Simulation summary

1. Cs₂CrSnCl₆ (space group C2/c, No. 15): r²SCAN+U+rVV10 volume per atom 30 Å³/atom
2. Cs3NiSiO5 (space group P21): r²SCAN+U formation energy per atom -2.0 eV atom⁻¹
3. Hf2FeP2 (space group P-3m1): r²SCAN+rVV10 volume per atom 15 Å³/atom
4. NaCaCrF₆ (space group P6₃22, No. 182): r²SCAN+U formation energy per atom -3.4 eV atom⁻¹